Simulation summary

Formula  Space group  Case  Method  Density of states within about 0.2 eV of the Fermi level [states/eV per atom]
tetragonal Mg-Pt-Ga compound MgPtGa3(100) slab  I4mm  3.8 Å film  r2SCAN  0.437